Calculated properties

DD-PBE0 on r2SCAN geometries run on interstitial Co atom in borosilicate glass with a B:Si ratio of 4:15, Fermi level at mid-gap (remark: not checked against measurements; the glass is a bond-switching model) finished: thermodynamically stable charge state = 1 e
HSE06 on r2SCAN geometries run on single Na atom inserted into an organosilicate glass network (SiCOH) with a 2:3 ratio of methyl groups to Si atoms, Fermi level at mid-gap (remark: not checked against measurements; the glass is a bond-switching model) finished: thermodynamically stable charge state = 1 e
r2SCAN meta-GGA run on La atom inserted into amorphous Al2O3, Fermi level at mid-gap (remark: not checked against measurements; a learned potential made the glass) finished: thermodynamically stable charge state = 3 e
r2SCAN+rVV10 on r2SCAN geometries run on Na atom inserted into amorphous Ta2O5, Fermi level at mid-gap (remark: not checked against measurements; a learned potential made the glass) finished: thermodynamically stable charge state = 1 e
PBEsol on r2SCAN geometries run on Na atom inserted into amorphous MgAl2O4, Fermi level at mid-gap (remark: not checked against measurements; a learned potential made the glass) finished: thermodynamically stable charge state = 1 e
r2SCAN+rVV10 on r2SCAN geometries run on Li_i in a-SiBCN:H (8% H), Fermi level at mid-gap (remark: not checked against measurements; the glass is a bond-switching model; the guest binds to a flaw of the glass in some cells) finished: thermodynamically stable charge state = 1 e
HSE06 on r2SCAN geometries run on Cu atom inserted into amorphous Si2N2O, Fermi level at mid-gap (remark: not checked against measurements; a learned potential made the glass; the guest binds to a flaw of the glass in some cells) finished: thermodynamically stable charge state = 1 e
r2SCAN meta-GGA run on one extra K atom in 7% F fluorosilicate glass (SiOF), Fermi level at mid-gap (remark: not checked against measurements; the glass is a bond-switching model) finished: thermodynamically stable charge state = 1 e
HSE06 on r2SCAN geometries run on Si (space group Fd-3m), Ti dopant on the Si lattice site at the Shockley partial with 30° between its line and Burgers vector, Burgers vector 1/6⟨112⟩, line along ⟨110⟩, glide plane (111), core structure: glide set, with its core atoms paired along the line, one defect per 15.4 Å of line (remark: not checked against measurements) finished: most stable charge state at the dislocation core with the Fermi level at mid-gap = 0.00 e, ground-state charge of the defect in bulk material away from the dislocation, E_F at the middle of the band gap = 0.00 e, (0/-1) transition level above the bulk valence band maximum for the defect in bulk material = 0.96 eV
r2SCAN meta-GGA run on Cu atom inserted into amorphous GeSe2, Fermi level at mid-gap (remark: not checked against measurements; a learned potential made the glass; no lower charge was tried; the guest binds to a flaw of the glass in some cells) finished: thermodynamically stable charge state = -1 e
HSE06 on r2SCAN geometries run on Ru atom inserted into amorphous HfSiO4, Fermi level at mid-gap (remark: not checked against measurements; a learned potential made the glass) finished: thermodynamically stable charge state = 2 e
PBEsol on r2SCAN geometries run on Li atom inserted into amorphous Al3O3N, Fermi level at mid-gap (remark: not checked against measurements; a learned potential made the glass) finished: thermodynamically stable charge state = 1 e